Calculated properties

Measurements on HfN (cubic, Fm-3m) find a density of 13.8 g/cm³ (298 K) and a cohesive energy of 7.57 eV per atom (atomization energy from thermochemical data at 298 K). Within r2SCAN meta-GGA, HfN (P63/mmc) is found to have a density of 13.76 g/cm³, an energy above competing phases of 34 meV/atom, a cohesive energy of 7.46 eV/atom and a states at Fermi level of 0.23 per eV per atom.

antiperovskite Mn3AgN was studied in r2SCAN meta-GGA, where its density equals 7.31 g/cm³, its energy above competing phases equals -12 meV/atom, its cohesive energy equals 3.79 eV/atom and its states at Fermi level equals 0.25 per eV per atom.

Ru2Cu3 (P-3m1) was studied in r2SCAN meta-GGA, where its density equals 10.40 g/cm³, its energy above competing phases equals 56 meV/atom, its cohesive energy equals 4.80 eV/atom and its states at Fermi level equals 0.47 per eV per atom.

As measured, WTe2 (Pmn21) has a density of 9.43 g/cm³. Within r2SCAN+rVV10, 2H-WTe2 (nonmagnetic calculation) is found to have a density of 9.46 g/cm³ and a cohesive energy of 4.55 eV/atom.

MoSe4 (P1) was studied in r2SCAN+rVV10, where its density equals 5.71 g/cm³, its energy above competing phases equals 44 meV/atom and its cohesive energy equals 3.77 eV/atom.

Pt4Si (P4/nmm) was studied in r2SCAN meta-GGA, where its density equals 17.45 g/cm³, its energy above competing phases equals 4 meV/atom, its cohesive energy equals 5.96 eV/atom and its states at Fermi level equals 0.45 per eV per atom.

AlSn2Bi (Pmn21) was studied in r2SCAN+rVV10, where its density equals 5.88 g/cm³, its energy above competing phases equals 18 meV/atom, its cohesive energy equals 3.29 eV/atom and its states at Fermi level equals 0.01 per eV per atom.

Pt2CrTiO6 (Cmmm) was studied in r2SCAN+U, where its density equals 8.68 g/cm³, its energy above competing phases equals 190 meV/atom and its states at Fermi level equals 0.30 per eV per atom.